DFT results

Within DFT-PBEsol, orthorhombic zirconium gallium carbide (Zr3GaC) in No. 63 is found to have a shear modulus of elasticity of 88 GPa and a Young's modulus of 219 GPa. Within DFT-r2SCAN, hexagonal calcium rhodium silicide (CaRh3Si2) in No. 191 is found to have a shear modulus of elasticity of 90 GPa and a Young's modulus of 230 GPa. Ruddlesden-Popper Sr2ZrO4 in I4/mmm was studied in r2SCAN+rVV10, where its shear modulus of elasticity equals 74 GPa and its Young's modulus equals 188 GPa. orthorhombic barium hafnium fluoride (BaHfF6) in No. 67 was studied in DFT-r2SCAN, where its shear modulus of elasticity equals 29 GPa and its Young's modulus equals 75 GPa. rhombohedral MgGeF6 in No. 148 was studied in r2SCAN+rVV10, where its shear modulus of elasticity equals 43 GPa and its Young's modulus equals 93 GPa. Within r2SCAN+rVV10, rhombohedral ordered ZnTe0.2Se0.8 in No. 160 is found to have a shear modulus of elasticity of 29 GPa and a Young's modulus of 75 GPa. ScTiN2 in P4/mmm was studied in DFT-r2SCAN, where its shear modulus of elasticity equals 193 GPa and its Young's modulus equals 461 GPa. Sr3Co(CN)3 in P63/m was studied in r2SCAN+rVV10, where its shear modulus of elasticity equals 29 GPa and its Young's modulus equals 75 GPa. Within DFT-r2SCAN, monoclinic tantalum vanadium molybdenum boride (TaVMo2B4) in No. 8 is found to have a shear modulus of elasticity of 216 GPa and a Young's modulus of 525 GPa. Within DFT-r2SCAN, cubic ordered Hf0.5Zr0.5Tc in No. 225 is found to have a shear modulus of elasticity of 75 GPa and a Young's modulus of 200 GPa. monoclinic tantalum silver germanide (Ta18AgGe11) in No. 5 was studied in DFT-r2SCAN, where its shear modulus of elasticity equals 96 GPa and its Young's modulus equals 249 GPa. monoclinic lithium nickel manganese oxide (Li2Ni3MnO6) in No. 5 was studied in r2SCAN+U, where its shear modulus of elasticity equals 95 GPa and its Young's modulus equals 238 GPa. rutile SnO2 in P42/mnm was studied in DFT-r2SCAN, where its shear modulus of elasticity equals 99 GPa and its Young's modulus equals 255 GPa. In the lab, it shows a shear modulus of 101.7 GPa and a Young's modulus of 230 GPa (typical, dense ceramic). tetragonal magnesium nickel oxide (MgNi2O4) in No. 141 was studied in r2SCAN+U, where its shear modulus of elasticity equals 64 GPa and its Young's modulus equals 171 GPa. tetragonal ZnAg2GeTe4 in No. 82 was studied in r2SCAN+rVV10, where its shear modulus of elasticity equals 16 GPa and its Young's modulus equals 44 GPa. Within r2SCAN+rVV10, monoclinic ordered Sc0.25In0.75N in No. 8 is found to have a shear modulus of elasticity of 51 GPa and a Young's modulus of 137 GPa. Within DFT-r2SCAN, rhombohedral GeVO2 in No. 166 is found to have a shear modulus of elasticity of 64 GPa and a Young's modulus of 166 GPa. Within DFT-r2SCAN, orthorhombic Y-Ag compound Y3Ag in No. 62 is found to have a shear modulus of elasticity of 23 GPa and a Young's modulus of 58 GPa. monoclinic titanium vanadium nitride (Ti3VN) in No. 10 was studied in DFT-r2SCAN, where its shear modulus of elasticity equals 91 GPa and its Young's modulus equals 226 GPa. tetragonal U-Pt-Ga compound UPtGa5 in No. 123 was studied in DFT-r2SCAN, where its shear modulus of elasticity equals 65 GPa and its Young's modulus equals 161 GPa. Within DFT-PBEsol, tetragonal silver cadmium aluminum sulfide (AgCd2AlS4) in No. 121 is found to have a shear modulus of elasticity of 19 GPa and a Young's modulus of 53 GPa. Within DFT-PBEsol, tetragonal yttrium aluminum nitride (Y4Al2N) in No. 139 is found to have a shear modulus of elasticity of 17 GPa and a Young's modulus of 47 GPa. Within r2SCAN+rVV10, Zn2SnSiP4 in I-4 is found to have a shear modulus of elasticity of 50 GPa and a Young's modulus of 125 GPa. Li2NiSiO4 in Pmn21 was studied in r2SCAN+U, where its shear modulus of elasticity equals 52 GPa and its Young's modulus equals 133 GPa. orthorhombic lanthanum nickel phosphide (La3Ni4P4) in No. 71 was studied in r2SCAN+rVV10, where its shear modulus of elasticity equals 73 GPa and its Young's modulus equals 183 GPa. trirutile WCr2O6 was studied in r2SCAN+rVV10, where its shear modulus of elasticity equals 112 GPa and its Young's modulus equals 290 GPa. cubic NbInSrBaO6 in No. 216 was studied in DFT-r2SCAN, where its shear modulus of elasticity equals 82 GPa and its Young's modulus equals 211 GPa. rhombohedral potassium iridium sulfide (KIrS2) in No. 166 was studied in DFT-r2SCAN, where its shear modulus of elasticity equals 45 GPa and its Young's modulus equals 113 GPa. Within DFT-r2SCAN, Tm2GeS in R-3m is found to have a shear modulus of elasticity of 51 GPa and a Young's modulus of 126 GPa. monoclinic Ba5Ru2O11 in No. 15 was studied in DFT-r2SCAN, where its shear modulus of elasticity equals 42 GPa and its Young's modulus equals 110 GPa. HfRh3B in Pm-3m was studied in DFT-r2SCAN, where its shear modulus of elasticity equals 111 GPa and its Young's modulus equals 289 GPa. rhombohedral Tb-Al compound TbAl3 in No. 166 was studied in DFT-r2SCAN, where its shear modulus of elasticity equals 57 GPa and its Young's modulus equals 138 GPa.